First-principles data

r²SCAN gives Mg5MnS6 (C2/m, No. 12) a harmonic mean of the directional hole effective masses of 0.642 mₑ and a maximum site-projected spin moment of 4.434 Bohr magnetons.
r2SCAN+D3(BJ) predicts that In2Ga4Te5Se (Cm) has a harmonic mean of the directional hole effective masses of 0.359 mₑ.
HSE predicts that dolomite (CaMgC2O6) (+1.6% strain applied along the [11-20] axis) (remark: doubtful) has a harmonic mean of the directional hole effective masses of 3.745 mₑ.
GGA-PBEsol gives Pb6Zn4Se4TeS5 (Pm) (on the lattice of Pb6Sn4Se4TeS5) a harmonic mean of the directional hole effective masses of 0.635 mₑ.
r2SCAN+D3(BJ) gives C8H8I4 (P21/c, No. 14) a harmonic mean of the directional hole effective masses of 1.257 mₑ.
LAK gives CsRb2Ag3As2 (R-3m, No. 166) (biaxial ε_∥ = -4.5%, (0001) plane) a harmonic mean of the directional hole effective masses of 0.575 mₑ.
GGA-PBEsol predicts that Cs2ThI6 (Fm-3m, No. 225) (remark: doubtful) has a harmonic mean of the directional hole effective masses of 0.947 mₑ.
r2SCAN+D4 predicts that C6H6N2O4Se (Cc) has a harmonic mean of the directional hole effective masses of 2.679 mₑ.
r²SCAN predicts that wurtz-stannite AgCd2GaS4 has a harmonic mean of the directional hole effective masses of 0.519 mₑ.
r²SCAN predicts that Ba4Zr3TiO12 (P4/mmm) (at 2 GPa) (remark: doubtful) has a harmonic mean of the directional hole effective masses of 1.464 mₑ.
TASK gives PbSnS2 (Amm2, No. 38) (biaxial ε_∥ = +1%, (001) plane) a harmonic mean of the directional hole effective masses of 0.243 mₑ.
GGA-PBEsol predicts that ScZrTaO6 (P42nm, No. 102) (shear strain of +2.25% between the [001] and [110] directions) has a harmonic mean of the directional hole effective masses of 2.039 mₑ, an elastic strain energy of 1.659 meV atom⁻¹ and a τ of 2.106 GPa.
r²SCAN predicts that K2AgCuTe2 (P-6m2) has a harmonic mean of the directional hole effective masses of 0.192 mₑ, a Hill shear modulus of 17.38 GPa, a modulus of elasticity (Hill average) of 43.42 GPa, an elastic stiffness coefficient c11 of 79.46 GPa and an elastic stiffness coefficient c12 of 34.58 GPa.
PBEsol+U gives Rb2ZnSnTe4 (I-42m, No. 121) a harmonic mean of the directional hole effective masses of 0.677 mₑ.
GGA-PBEsol gives MgHg2S3 (Cm, No. 8) (atomic ordering with Cm symmetry) a harmonic mean of the directional hole effective masses of 0.181 mₑ and an energy per atom referenced to the Cc atomic arrangement of 1.094 meV atom⁻¹.
optB88-vdW gives a 2D slab of SnO2 a harmonic mean of the directional hole effective masses of 3.797 mₑ and a mean in-plane stiffness (2D Young's modulus) of 109.7 N/m.